Calculated properties

Cd₄Ni₃Co₂Se₉ [C2, No. 5] was studied in r²SCAN, where its largest site-resolved magnetic moment equals 2.25 μ_B, its spontaneous magnetization equals 0.00 T and its energy by which FM order is favored over the best competing order equals -125 meV per magnetic atom.
Within PBE, AgO₂ [P4₂/mnm, No. 136] is found to have an atomic volume of 12.0 Å3/atom.